Computed values

When In4Sn3Pb (I-42m) is calculated with optB88-vdW (remark: doubtful: it includes the strain energy of another functional's geometry), the ΔE_mix vs. I4̄m2 InSn and I4̄m2 InPb is -2.333 meV atom⁻¹.